First-principles data

## YZr4N6 [Cmcm]
r2SCAN+rVV10 results
shear modulus: 130 GPa
Young's modulus: 326 GPa

## MnFeB2 [Amm2]
r2SCAN meta-GGA results
shear modulus: 188 GPa
Young's modulus: 446 GPa